Calculated properties

SevenNet-0 (machine-learned potential) predicts that SrMgAl₃ [I4̄m2, tetragonal] has a bulk modulus of 42 GPa.

SevenNet-l3i5 (machine-learned potential) predicts that LuAuO2 [R-3m] has a bulk modulus of 121 GPa.

GGA-PBEsol gives Ca2NiN2 [C2/m] a bulk modulus of 81 GPa.

r²SCAN gives TaCu₅ [C2/m, monoclinic] a bulk modulus of 171 GPa.

GGA-PBEsol predicts that Nb₁₀Ga₇ [P3̄1m, trigonal] has a bulk modulus of 174 GPa.

SevenNet-0 (machine-learned potential) predicts that OsAl₂B₂ [P4/mbm, tetragonal] has a bulk modulus of 248 GPa.

PET-MAD-S 1.6 (machine-learned potential) gives Li₂RaTiSe₄ [I4̄2m, tetragonal] a bulk modulus of 37 GPa.

EAM (force field) gives TiPt₇ [P6̄m2, hexagonal] a bulk modulus of 246 GPa.

PET-MAD-S 1.6 (machine-learned potential) gives CaSiBr₆ [R3̄, rhombohedral] a bulk modulus of 25 GPa.

r²SCAN gives Y₂FeNiGe₄ [Amm2, orthorhombic] a bulk modulus of 110 GPa.

SevenNet-l3i5 (machine-learned potential) gives TiNi3Al5 [Imm2] a bulk modulus of 102 GPa.

MACE-MPA-0 (machine-learned potential) gives Sc5TiRu8In2 [P2/m] a bulk modulus of 146 GPa.

GGA-PBEsol predicts that ZrTaNbSb [I4/mmm, tetragonal] has a bulk modulus of 156 GPa.

GGA-PBEsol gives Sc₄HfCd₅ [P4/mmm, tetragonal] a bulk modulus of 82 GPa.

AM05 predicts that AgCuZnSiTe4 [I-4] has a bulk modulus of 50 GPa.

r²SCAN gives Zr₃TiC₂Pb₂ [P3m1, trigonal] a bulk modulus of 125 GPa.